Computed values

formula  symmetry  system  functional  remark  result
cubic diamond (C)  -  interstitial N atom, charge +1, C2 but nearly C2v symmetry, local vibrational mode: the highest of 3, mainly a stretch of C-N  RPBE at r2SCAN's lattice  -  ω_harm 1853 cm-1
clean (111) surface of copper  -  reaction Hf(NMe2)4 → C8H23HfN4* + H* (by C-H scission; Hf(NMe2)4 = tetrakis(dimethylamido)hafnium) at a full inhibitor layer of pyrrole (bound by pyrrole → C4H4N* + ½ H2; 4.0 per nm²), simulation cell cross-section 1.48 nm²  r2SCAN+rVV10  the inhibitors move aside, over an unknown barrier  Bader net atomic charge of the reacting C at the saddle point 0.56 e; Bader net atomic charge of the reacting H at the saddle point -0.23 e
MgO  Fm-3m  Cr on Mg's site  DD-RSH-CAM  less sure for a partly filled d or f shell; the host's gap may be too wide; this method missed its lab check  (2+/+) defect level above the top of the valence band 1.05 eV; (2+/+) defect level below the bottom of the conduction band 7.48 eV; (+/0) defect level above the top of the valence band 5.56 eV; donor ionization energy (+/0) 2.96 eV; acceptor ionization energy (0/−) 8.21 eV; (0/−) defect level below the bottom of the conduction band 0.32 eV
OOH* dissociation to O₂* + H* at the (111) surface of iridium  -  -  r2SCAN+rVV10//rev-vdW-DF2  not checked against measurements  ΔE_rxn (species adsorbed separately) -0.55 eV